{"formula": "H6Li2NiPd", "sg": "No. 225", "xc": "r2SCAN meta-GGA", "mean Bader basin volume V_Bader of Li [Å³]": 3.6, "mean Bader basin volume V_Bader of Ni [Å³]": 12.7, "mean Bader basin volume V_Bader of Pd [Å³]": 19.0, "mean Bader basin volume V_Bader of H [Å³]": 6.0}
{"formula": "In2Zn17", "sg": "No. 166", "xc": "r2SCAN meta-GGA", "width of the photon-energy range with hyperbolic dispersion [eV]": 0.00, "absorptive part ε_2 of the interband dielectric function averaged from 800 to 2500 nm": 93}